We ran transition-state theory on HSE06-D3(BJ)//r²SCAN+rVV10 on the reaction [C2H2N3]* + Ru(EtCp)2 → EtCp* + [C2H2N3]Ru(EtCp) (Ru(EtCp)2 = bis(ethylcyclopentadienyl)ruthenium) at a full inhibitor layer of 1,2,4-triazole (bound by triazole + NH2* → C2H2N3* + NH3; 3.4 per nm²) on amorphous Si3N4 with 4.3 NH2 and 4.3 NH per nm² (1.16 nm² cell, gas at 10 Pa) (remark: not checked against measurements; from a constrained structure, not a true saddle; its edge-sharing tetrahedra may be unusually reactive; one patch of a glass that a learned potential made; the slab has a lower form; with estimated vibrations) and found that its log10 of the rate constant of the reaction from the adsorbed state in s⁻¹ (250 °C) is -38.2.
We ran transition-state theory on HSE06-D3(BJ)//r²SCAN+rVV10 on the reaction [C2H3O2]* + Ta(NMe2)5 → NMe2* + [C2H3O2]Ta(NMe2)4 (Ta(NMe2)5 = pentakis(dimethylamido)tantalum) at a full inhibitor layer of acetic acid (bound by AcOH + OH* → C2H3O2* + H2O; 0.7 per nm²) on methylated amorphous SiO2 as a model for SiOCH, with 2.8 Si–CH3 nm⁻² and 1.4 OH nm⁻² (lateral cell area 1.45 nm², under 10 Pa of gas) (remark: not checked against measurements; one patch of a glass that a learned potential made; the slab may have a lower form; with estimated vibrations) and found that its log10 of the rate constant of the reaction from the adsorbed state in s⁻¹ (250 °C) is -7.8.
We ran transition-state theory on rev-vdW-DF2//r²SCAN+rVV10 on the reaction CF3C2H4SH → C3H4F3S* + H* (by S-H scission) on amorphous HfO2 with 6.7 OH per 100 Å² of surface (lateral cell area 1.19 nm², under 10 Pa of gas) (remark: this method missed its lab check on sticking probabilities; one patch of a glass that a learned potential made; with estimated vibrations) and found that its log10 of the rate constant of the reaction from the adsorbed state in s⁻¹ (250 °C) is 12.7.